Simulation summary

Crystal; Symmetry; System; Method; Remark; Result
α-aluminium oxide; R3̄c; point defect Hf(Al), uncharged, 1 unpaired spin per defect, 1×10^20 defects per cm³, mean over directions; HSE06 (partly with r2SCAN force constants) + T-matrix and Boltzmann transport; "the same calculation in r2SCAN missed its lab check; leaves out scattering by the defect's spin or reorientation; may not be converged in the phonon mesh; the force constants are rough"; "lattice contribution to thermal conductivity at room temperature including boundary scattering with Lb = 20 nm 10.6 W/(m K); lattice contribution to thermal conductivity at room temperature including boundary scattering with Lb = 100 nm 15.5 W/(m K); lattice contribution to thermal conductivity at room temperature including boundary scattering with Lb = 1000 nm 20.6 W/(m K)"
amorphous In-Ga-Zn oxide (In:Ga:Zn = 4:1:1); -; "Zn atom (bonded to 4 O; 2.31 Å from the defect) at interstitial H (charge +1; as a hydroxyl; nearest metals Zn at 2.2 Å, Zn at 2.3 Å, In at 2.7 Å, In at 2.7 Å and In at 2.8 Å)"; DFT (r2SCAN); "not checked against measurements; a learned potential made the glass; includes a lasting rearrangement of the glass; without the cell's charged background, about 0.2 eV higher per unit of positive charge; with the core hole its sign may differ"; "initial-state chemical shift of the Zn 1s binding energy from its mean in the defect-free film 0.04 eV; initial-state zinc 1s core-electron binding energy minus that of the same atom without the defect 0.14 eV"
gaseous TaI2; -; name: tantalum diiodide; ωB97X-D3(BJ); a ground state's spin is unsure; "Ta–I interatomic distance (central atom to ligand) 2.612 Å; I–Ta–I angle 180 °"
gas-phase ion-pair formation e⁻ + PH(OMe) → PH⁻ + OCH3⁺ (rearranged) + e⁻; -; -; CCSD(T)//ωB97X-D3(BJ); not checked against measurements; thermochemical threshold at 0 K 9.49 eV
α-cristobalite SiO₂(101) with 4.9 Q³ silanols/nm²; -; "Hf atom (in C12H16HfN; bonded to N and 10 C, and to O of the surface) of the adsorbed product of the step O-Hf(MeCp)2(OMe)* + NH3 → O-Hf(MeCp)2(NH2)* + MeOH (earlier: Hf(MeCp)2Me(OMe) binds at O-H and loses Me as CH4), coverage = 0.61/nm2"; HSE06 ΔSCF on r2SCAN+rVV10 geometries; "not checked against measurements; the product may have lower forms; less sure for a transition metal in a compound"; core-level Hf 4f7/2 binding-energy shift (relative to Hf bonded to O and 11 C in gaseous Hf(MeCp)2Me(OMe)) 0.80 eV
periclase (magnesia); -; point defect N(O), charge state q = 0, spin S = 1/2; HSE06 (partly with r2SCAN force constants) + T-matrix and Boltzmann transport; "the same calculation in r2SCAN missed its lab check; leaves out scattering by the defect's spin or reorientation; the change in the bonds probably reaches beyond the atoms calculated"; "defect concentration for a 10% reduction in lattice thermal conductivity at room temperature 5.2e+19 per cm³; defect concentration for a 50% reduction in lattice thermal conductivity at room temperature 8.6e+20 per cm³"
isolated neutral Zr–Bi diatomic system; -; lowest electronic state found, relative to the separated-atom limit; scalar-relativistic PBE0; not checked against measurements; "two-body interaction energy at 0.35 Å separation 11112.1 eV; two-body interaction energy at 0.4 Å separation 7650.9 eV; two-body interaction energy at 0.45 Å separation 5359.1 eV; two-body interaction energy at 0.5 Å separation 3846.0 eV; two-body interaction energy at 0.6 Å separation 2131.4 eV; two-body interaction energy at 0.7 Å separation 1255.0 eV"
dissociation of adsorbed CH₃N(C)CHCN(CH₂)CH₃ into adsorbed CH₃N(C)CHCN(CH)CH₃ and H on Co(0001); -; -; r2SCAN+rVV10//rev-vdW-DF2; "not checked against measurements; its magnetic state may differ from rev-vdW-DF2's"; ΔE_rxn (species adsorbed separately) -0.06 eV
amorphous 2:1:2 indium-gallium-zinc oxide; -; "In atom (neighbours O at 2.03, 2.04, 2.07 and 2.08 Å; nearest metal Ga at 3.01 Å; 2.4 Å from the defect) at an O vacancy (charge +2; the missing O was bonded to 2 In and 1 Zn; nearest metals In at 2.3 Å, In at 2.4 Å, Zn at 2.8 Å, In at 2.8 Å and In at 3.1 Å)"; HSE06 on r2SCAN geometries; "such values missed their lab check, which had only other elements; a learned potential made the glass"; "¹¹⁵In quadrupolar coupling constant C_Q -243 MHz; asymmetry parameter of the nuclear quadrupole interaction 0.49"
bixbyite indium sesquioxide; Ia3̄; point defect Feᵢ, q = +3, 5 unpaired spins; r2SCAN + T-matrix; "not checked against measurements; the defect's scattering is probably a little low; a weak resonance can come from the cell's size; leaves out scattering by the defect's spin or reorientation"; resonance frequency for phonon scattering 1.3 THz
bare TiN(100); -; "surface N atom (bonded to 5 Ti, and to Ru of the adsorbate; 0.2 Å below the adsorbate-free surface's top heavy atom) beside the adsorbed product of the step RuCp2 → Ru(C5H5)* + C5H5*, coverage 0.86 per nm²"; r2SCAN+rVV10; the product may have lower forms; "min. N-Ti bond distance 1.95 Å; longest N–Ti bond length 2.16 Å; N–Ru bond length to the adsorbate 1.89 Å"
Hf-site Ta in free-standing 1T-HfS₂ single layer; -; -; dielectric-dependent range-separated hybrid r2SCAN; such values missed their lab check; "(+/0) defect level above the top of the valence band 1.90 eV; donor ionization energy (+/0) 1.16 eV; CTL (+1/0) w.r.t. vacuum -5.60 eV; acceptor ionization energy (0/-) 2.47 eV; (0/-) defect level below the bottom of the conduction band 0.59 eV; CTL (0/-1) w.r.t. vacuum -5.03 eV"
alpha-gallium(III) nitride; -; (Hᵢ–F(N)) defect complex, in the q = +1 charge state; DFT (r2SCAN); -; "⟨q_Bader⟩ over 3 N atoms at 3.2 Å from the defect centre -1.60 e; Bader charge of one N atom 3.3 Å from the defect center -1.61 e; Bader charge of one N atom 3.4 Å from the defect center -1.60 e; ⟨q_Bader⟩ over 2 N atoms at 3.5 Å from the defect centre -1.60 e; Bader charge of one Ga atom 3.5 Å from the defect center 1.63 e"
amorphous oxide of Ga and Zn in the atomic ratio 1:1; -; "O atom (neighbours Ga at 1.85 Å (which has 4 O), Zn at 1.94 Å (3 O), Zn at 2.02 Å (4 O), Zn at 2.09 Å (3 O); 2.77 Å from the defect) at an O vacancy (charge +1; the missing O was bonded to 4 Zn; nearest metals Zn at 1.9 Å, Zn at 1.9 Å, Zn at 2.1 Å, Zn at 2.8 Å and Ga at 3.3 Å)"; HSE06 on r2SCAN geometries; "not checked against measurements; a learned potential made the glass; this form is never the stable one in HSE06"; "contact hyperfine parameter for O-17 -77.0 MHz; principal value of A(¹⁷O) with the smallest magnitude -65.0 MHz; intermediate-magnitude principal value of the ¹⁷O hyperfine tensor -65.0 MHz; ¹⁷O hyperfine tensor eigenvalue of greatest magnitude -102 MHz"
a-HfO₂ (6.7 OH/nm²); -; O atom (bonded to C, and to Hf of the surface) of intact adsorbed tBuCOOH, coverage = 0.84/nm2; PBEsol ΔSCF on r2SCAN+rVV10 geometries; "not checked against measurements; one small patch, and a learned potential made the glass; at best metastable, as a reacted form is lower"; core-level O 1s binding-energy shift (relative to O bonded to C in gaseous tBuCOOH) -0.85 eV
gas-phase reaction Ru(tBu-amd)2(CO)2 → Ru(tBu-amd)(CO)2 + tBu-amd; -; tBu-amd: N,N'-di-tert-butylacetamidinato; ωB97M-V//PBE0-D3(BJ); not checked against measurements; "BDE at 298 K 321.1 kJ/mol; free energy change ΔG for the reaction at 298 K, 1 bar 241 kJ/mol; free energy change ΔG for the reaction at 500 K, 1 bar 186 kJ/mol; free energy change ΔG for the reaction at 700 K, 1 bar 132 kJ/mol"